Calculated properties

We ran HSE06 hybrid DFT on Ag2CoGaSc4 [R-3m] and found that its calculated Eg is 0.00 eV.
We ran HSE06+D3(BJ) on Hf3S3Se2Te [P3m1] and found that its calculated Eg is 0.00 eV.
When AgAlCdTe3 [Cm] ((001) plane strained biaxially by -0.8%) is calculated with r2SCAN meta-GGA, the calculated Eg is 0.89 eV.
When C2H6Hg [P2_1/c] is calculated with DD-RSH-CAM, the calculated Eg is 6.91 eV.